First-principles data

Task: estimate the PBE result for CoAl3 (space group Pm-3m).
Answer: density of states within about 0.2 eV of the Fermi energy 0.369 states/eV per atom

Q: What does PBEsol give for ZrN (space group P63/mmc, no. 194) (remark: doubtful)?
A: The density of states within about 0.2 eV of the Fermi energy is 0.301 states/eV per atom and the mean Fermi velocity ⟨vF⟩ is 5.851 10⁵ m/s.

Q: What does r²SCAN give for WSiC2 (space group I-42d, no. 122) (+2% biaxial strain in the (001) plane)?
A: The density of states within about 0.2 eV of the Fermi energy is 0.672 states/eV per atom.

Task: estimate the PBE+D3(BJ) result for Hf2TaS3Se3 (space group P3m1, no. 156) (-2.4% biaxial strain in the (0001) plane).
Answer: density of states within about 0.2 eV of the Fermi energy 0.297 states/eV per atom, E(ε) − E(0) 13.71 meV per atom and average in-plane stress (σxx + σyy)/2 (tensile > 0) -4.025 GPa

Q: What does r²SCAN give for LiZn2 (space group P6/mmm, no. 191)?
A: The density of states within about 0.2 eV of the Fermi energy is 0.255 states/eV per atom and the mean Fermi velocity ⟨vF⟩ is 10.32 10⁵ m/s.

Task: estimate the PW91 result for a sheet of HfSnS2Se2 (-1.6% biaxial strain in its plane).
Answer: density of states within about 0.2 eV of the Fermi energy 0.148 states/eV per atom

Q: What does PBE give for HfSnS3Se (space group Cm) (remark: doubtful)?
A: The density of states within about 0.2 eV of the Fermi energy is 0.103 states/eV per atom.

Q: What does PBEsol give for Sn2CGe (space group P3m1, no. 156)?
A: The density of states within about 0.2 eV of the Fermi energy is 0.194 states/eV per atom.

Q: What does PBE give for WMoGeSi3 (space group Cm) (+3% biaxial strain in the (001) plane, other dimensions held)?
A: The density of states within about 0.2 eV of the Fermi energy is 0.171 states/eV per atom, the E(ε) − E(0) is 36.93 meV per atom and the average in-plane stress (σxx + σyy)/2 (tensile > 0) is 12.77 GPa.

Q: What does LDA give for SnS2 (space group P63/mmc, no. 194) (remark: doubtful)?
A: The density of states within about 0.2 eV of the Fermi energy is 0.304 states/eV per atom.

Q: What does optB88-vdW give for GaS (space group Fm-3m, no. 225)?
A: The density of states within about 0.2 eV of the Fermi energy is 0.450 states/eV per atom.

Task: estimate the optB88-vdW result for Tl2BC2 (space group I4/mmm, no. 139).
Answer: density of states within about 0.2 eV of the Fermi energy 0.289 states/eV per atom

Q: What does r2SCAN+rVV10 give for Mg2CeLa (space group Fm-3m)?
A: The density of states within about 0.2 eV of the Fermi energy is 1.753 states/eV per atom, the mean Fermi velocity ⟨vF⟩ is 1.509 10⁵ m/s, the spin polarisation in the vicinity of the Fermi level is 46.54 % and the largest local spin magnetic moment μ_spin is 0.952 Bohr magnetons.

Q: What does PBE give for KTiPCl (space group R3m, no. 160) (-4.5% uniaxial strain along [0001])?
A: The density of states within about 0.2 eV of the Fermi energy is 0.488 states/eV per atom, the mean Fermi velocity ⟨vF⟩ is 0.911 10⁵ m/s, the spin polarisation in the vicinity of the Fermi level is 96.14 % and the largest local spin magnetic moment μ_spin is 0.687 Bohr magnetons.

Task: estimate the PBEsol result for HfVB2 (space group Pmn21, no. 31) (+1.5% shear strain between [001] and [010]).
Answer: density of states within about 0.2 eV of the Fermi energy 0.413 states/eV per atom, E(ε) − E(0) 1.426 meV per atom and shear component of the stress tensor 2.832 GPa

Q: What does LDA give for WMoCu3Al3 (space group Pmm2) (-1.6% uniaxial strain along [100])?
A: The density of states within about 0.2 eV of the Fermi energy is 0.522 states/eV per atom.

Q: What does PBE give for Zn2PtGa (space group F-43m, no. 216)?
A: The density of states within about 0.2 eV of the Fermi energy is 0.299 states/eV per atom, the mean Fermi velocity ⟨vF⟩ is 8.881 10⁵ m/s, the directionally averaged bare plasma frequency is 6.799 eV and the (ρλ)_avg over directions is 10.19 10⁻¹⁶ Ω m².

Q: What does r²SCAN give for AlP3N4 (space group Pmm2)?
A: The density of states within about 0.2 eV of the Fermi energy is 0.260 states/eV per atom.

Q: What does PBEsol give for TiMoN2 (space group P63/mmc, no. 194) (at 4 GPa)?
A: The density of states within about 0.2 eV of the Fermi energy is 0.585 states/eV per atom.

Q: What does PBEsol give for ordered W0.25Mo0.75N (space group P-6m2, no. 187) (-4.5% uniaxial strain along [0001], other dimensions held)?
A: The density of states within about 0.2 eV of the Fermi energy is 0.353 states/eV per atom, the E(ε) − E(0) is 56.32 meV per atom and the uniaxial tensile stress (negative in compression) is -41.45 GPa.

Q: What does revTPSS give for tetragonal TiRh (-3% biaxial strain in the (110) plane, other dimensions held)?
A: The density of states within about 0.2 eV of the Fermi energy is 1.132 states/eV per atom, the mean Fermi velocity ⟨vF⟩ is 3.894 10⁵ m/s, the E(ε) − E(0) is 44.62 meV per atom and the average in-plane stress (σxx + σyy)/2 (tensile > 0) is -16.59 GPa.

Q: What does LAK give for LiTiO2 (space group P4/mmm, no. 123)?
A: The density of states within about 0.2 eV of the Fermi energy is 0.294 states/eV per atom and the mean Fermi velocity ⟨vF⟩ is 5.108 10⁵ m/s.

Q: What does rev-vdW-DF2 give for ZnCuO2 (space group P4mm, no. 99) (on the lattice of ZnSnO2) (remark: doubtful)?
A: The density of states within about 0.2 eV of the Fermi energy is 0.264 states/eV per atom.

Q: What does PBE give for Mg2YB6 (space group Cmmm, no. 65)?
A: The density of states within about 0.2 eV of the Fermi energy is 0.190 states/eV per atom.

Task: estimate the LDA result for Si4C3Ge (space group Pm).
Answer: density of states within about 0.2 eV of the Fermi energy 0.122 states/eV per atom

Q: What does MS2 give for ZrTi2N3 (space group I4/mmm, no. 139)?
A: The density of states within about 0.2 eV of the Fermi energy is 0.366 states/eV per atom.

Q: What does PBEsol give for PdAuBi8 (space group C222, no. 21)?
A: The density of states within about 0.2 eV of the Fermi energy is 0.568 states/eV per atom.

Task: estimate the SCAN result for BaPbNb2O6 (space group P4mm, no. 99).
Answer: density of states within about 0.2 eV of the Fermi energy 0.293 states/eV per atom

Q: What does PBE give for NbMoN2 (space group P-3m1, no. 164)?
A: The density of states within about 0.2 eV of the Fermi energy is 0.413 states/eV per atom and the mean Fermi velocity ⟨vF⟩ is 5.835 10⁵ m/s.

Q: What does SCAN give for Li2F (space group P-3m1) (+1.6% uniaxial strain along [11-20], other dimensions held) (remark: doubtful)?
A: The density of states within about 0.2 eV of the Fermi energy is 0.124 states/eV per atom.

Task: estimate the LDA result for TaAg3 (space group Pm-3m, no. 221) (+3% uniaxial strain along [111], other dimensions held).
Answer: density of states within about 0.2 eV of the Fermi energy 1.936 states/eV per atom

Q: What does LAK give for MgYAuCd (space group F-43m, no. 216) (on the lattice of MgYAuIn)?
A: The density of states within about 0.2 eV of the Fermi energy is 0.465 states/eV per atom and the mean Fermi velocity ⟨vF⟩ is 6.746 10⁵ m/s.